Simulation summary

| compound | space group | case | functional | remark | result |
|---|---|---|---|---|---|
| H interstitial defect in amorphous InGaZnO₄, cooling rate = 3 K/ps | - | E_F at CBM, ½H₂ as reference state, 168-atom structure no. 2 | HSE06 (relaxed in HSE06) | a learned potential made the glass; the activation energy is too high, to judge by measurements | formation plus migration energy for long-range diffusion, from the lowest-energy site, charge state +1 0.51 eV |
| BuSH adsorbed on Ru(0001), with a full layer of H in fcc hollows | - | molecularly adsorbed at 0.99 per nm² | r2SCAN+rVV10 | not checked against measurements | adsorption energy, defined as E(adsorbate/surface) − E(surface) − E(free adsorbate) -0.65 eV |
| baddeleyite-type HfO₂ | - | point defect Ru_Hf, spin-polarized, total moment 0 μB at charge state -2 and 1 μB at charge state -3 | DD-r2SCAN | a lower electronic state was found; one charge is never the lowest (negative U); the carrier changes its orbital on the way; one vibration describes it poorly; from an extrapolated curve; such barriers missed their lab check, and real ones can be far lower | classical activation energy for electron capture at charge -2, from the CC diagram 0.64 eV; nonradiative electron capture barrier in the Marcus approximation, charge state -2 before capture 0.26 eV |
| gas-phase DEA reaction SiFBr₂ + e⁻ → SiFBr + Br⁻ | - | - | ωB97M-V//ωB97X-D3(BJ) | not checked against measurements | thermodynamic threshold (T = 0 K) -1.37 eV |
| Mo_6 adsorbed on TMS-functionalized α-cristobalite SiO₂(101) (2.4 O-TMS and 2.4 OH groups per nm²) | - | most stable structure that is 3D or stands on the surface | r2SCAN+rVV10 | may include a change of the surface itself; an atom lies within the surface | shortest intracluster Mo–Mo distance 2.16 Å; shortest adsorbate–H(surface) distance 2.07 Å; overall charge state of the cluster from Bader charge analysis 0.41 e; net Hirshfeld spin moment of the cluster 0.0 μB; cluster–support adhesion energy, E_adh (gas-phase cluster fixed in the adsorbed geometry as reference, positive for binding) 2.53 eV |
| diamond cubic Si | Fd3̄m, #227 | Oᵢ-As_Si pair, charge +1, Cs symmetry, local vibrational mode: the 2nd highest of 2, mostly of atoms other than the defect's O | RPBE at r2SCAN's lattice | - | harmonic frequency calculated in the 64-atom host supercell with one k-point 616 cm^-1 |
| reaction HCOOH* → HCO* + OH* on Mo(110) precovered with 1.7 PhEt per nm² | - | 1.75 nm² cell, PhEt: ethylbenzene | optB88-vdW//rev-vdW-DF2 | the same calculation in rev-vdW-DF2 missed its lab check on clean surfaces' barriers; the search may have missed a lower arrangement of the layer | forward barrier E_a,fwd, referenced to the adsorbed reactant 0.37 eV; reverse activation barrier from the separately adsorbed products 1.68 eV |